Formula, Symmetry, Case, Functional, Computed Kane energy E_P of the lowest direct interband transition [eV]
copper molybdenum oxide Cu2MoO5, C2/m, -, r²SCAN, 0.04
α-lithium boron nitride, -, "gap: HSE06, wavelength: 589, thickness: 500", r²SCAN, 1.52